We ran WC on Hf2SiGe (Pmn21) (remark: doubtful: it includes the strain energy of another functional's geometry) and found that its energy of mixing ΔE_mix (reference states: HfSi and HfGe, both in space group Pnma) is 17.23 meV/atom.